Task: estimate the WC result for L12 Au3Ag.
Answer: formation energy -0.05 eV/atom

Task: estimate the PBE result for gallium at the tin position (next to 4 Ge) in Sn2SiGe3 in P3m1 (1 in 8).
Answer: density of states within about 0.4 eV of the Fermi level 0.133 states/eV per atom

Task: estimate the HSE06@PBE result for neutral arsenic on the phosphorus site in ordered Al0.5Ga0.5P0.5As0.5 in Pmm2 (32-atom cell).
Answer: computed widest gap near the Fermi level 1.883 eV and computed gap between filled and empty levels 1.883 eV

Q: What does LDA give for a sheet of boron nitride (BN)?
A: The computed band gap is 4.60 eV.

Q: What does r2SCAN give for the ordered Sn0.5Ge0.5O2(1 0 0) surface in P-42_1m (4.6 Å film) (remark: doubtful: it includes the strain energy of another functional's geometry)?
A: The surface energy is 1.09 J/m2.

Task: estimate the LDA result for a sheet of HfSSe in P3m1 (2 layers) (remark: doubtful).
Answer: ionization potential 5.90 eV

Q: What does PBE give for a neutral C vacancy in Ti2CN in P4/mmm (32-atom cell, from the pure elements)?
A: The formation energy is 0.76 eV.

Task: estimate the PBEsol result for a (110) film of MgAg2La (about 10 Å thick (on the ordered crystal's own axes)).
Answer: density of states within about 0.2 eV of the Fermi level 0.792 states/eV per atom